Compound; Space group; System; Theory; Remark; Work function φ [eV]
RhPt(110) slab; P4/nmm, #129; 7.7-Å-thick slab; DFT-PBEsol; -; 5.46
In5N3As2; R-3m; (11-20) surface, 6.9 Å film; DFT (r2SCAN); -; 4.62
Fe3PtPd2; Pmmm; (110) surface, 8.7 Å film; DFT (r2SCAN); -; 4.79
Ni3AuInBi(11-20) slab; P3m1, #156; 4.4-Å-thick slab; DFT-PBEsol; -; 4.40
VHfTaC3; I4mm; (110) surface, 8.8 Å film; hybrid DFT (HSE06); -; 3.50
Sr2CuGe2; -; (010) film, about 9 Å thick (on the ordered crystal's own axes); HSEsol; doubtful: this k-mesh is coarse for a metal; 2.82
SrCaAu2Ga2(11-20) slab; P-3m1, #164; 6.8-Å-thick slab; r²SCAN+SOC; -; 3.42
LaFe; R-3m; (11-20) surface, 3.9 Å film; HSEsol; doubtful; 2.84
Pt2GeBi(100) slab; Pbcm, #57; 7.8-Å-thick slab; SG4; -; 4.06
SrRh2(10-10) slab; P63/mmc, #194; 4.7-Å-thick slab; DFT (LDA); -; 1.85
ScPtPdIn(110) slab; F-43m, #216; 6.9-Å-thick slab; DFT-PBEsol; -; 4.24
YSc4(110) slab; I4/mmm, #139; 9.3-Å-thick slab; rev-vdW-DF2; -; 2.94